| Crystal | Space group | Case | Theory | Bader charge on Os in the most stable configuration [e] | Local magnetic moment on Os in the most stable configuration [μB] | Defect relaxation volume in the ground state [Å^3] | Shortest Os–C interatomic distance in the most stable configuration [angstrom] | Shortest Os–W interatomic distance in the most stable configuration [angstrom] |
|---|---|---|---|---|---|---|---|---|
| WC | #187 | Osᵢ diffusion | r²SCAN | -0.36 | 0 | 24.2 | 1.84 | 2.34 |